Simulation summary

Formula  Symmetry  Theory  net magnetic moment μ [μ_B/atom]
manganese zinc indium nitride (MnZn₂InN)  P4/mmm  BLYP  0.59